According to DFT-PBEsol, Cd₃Zn₂S₃Se₂ [R3m] (-3% uniaxial strain along [1-100]) has a strain averaged over the two transverse directions of 1.043 %. According to DFT (LDA), ScInAlN₃ [P3m1] (-3% uniaxial strain along [1-100]) has a strain averaged over the two transverse directions of 0.762 %. According to DFT-PBE, Cs4BiTaF12 [P-3m1] (-1% uniaxial strain along [1-100]) has a strain averaged over the two transverse directions of 0.326 %. According to DFT-PBEsol, 27R-SiC (+1.2% uniaxial strain along [1-100]) has a strain averaged over the two transverse directions of -0.177 %. At the DFT-PBE level, Cr₂CN [P6̄m2] (-4.5% uniaxial strain along [0001]) shows a strain averaged over the two transverse directions of 1.267 %. At the DFT-PBE level, BaPbTiSnO₆ [P4₂/mmc] (-1.6% uniaxial strain along [001]) shows a strain averaged over the two transverse directions of 0.452 %. At the DFT-PBEsol level, TiCoSi [P6̄2m] (-0.75% uniaxial strain along [0001]) shows a strain averaged over the two transverse directions of 0.251 %. At the DFT-PBE level, alarsite (AlAsO₄) (-0.8% uniaxial strain along [0001]) shows a strain averaged over the two transverse directions of 0.212 %. According to DFT-PBEsol, Li₂CdZnF₆ [R3] (+2.4% uniaxial strain along [11-20]) has a strain averaged over the two transverse directions of -0.739 %. At the DFT-PBEsol level, TiVO₄ [P4̄2₁m] (-3% uniaxial strain along [001]) shows a strain averaged over the two transverse directions of 0.970 %. At the DFT-PBEsol level, hexagonal NbSi₂ (+3% uniaxial strain along [1-100]) shows a strain averaged over the two transverse directions of -0.447 %. According to DFT-PBE, GeSi₆C₆Sn [R3m] (+2% uniaxial strain along [11-20]) has a strain averaged over the two transverse directions of -0.388 %. According to DFT-PBEsol, Co₅Pd [R32] (-3% uniaxial strain along [1-100]) has a strain averaged over the two transverse directions of 0.937 %. According to DFT-PBE, Al₆SiGe [P6̄m2] (+1.5% uniaxial strain along [1-100]) has a strain averaged over the two transverse directions of -0.496 %. At the DFT-PBE level, hcp Ag [P6₃/mmc] (-0.5% uniaxial strain along [0001]) shows a strain averaged over the two transverse directions of 0.152 %. At the DFT (LDA) level, Ba₂LaFe₃O₉ [P3̄m1] (+2% uniaxial strain along [11-20]) shows a strain averaged over the two transverse directions of -0.485 %.